First-principles data

With SOGGA, we obtain for a neutral Se vacancy (site 1 of 2) in SnSSe in R3m (24-atom simulation cell, with respect to the elemental phases) (remark: doubtful: it includes the strain energy of another functional's geometry) a formation energy of 1.21 eV.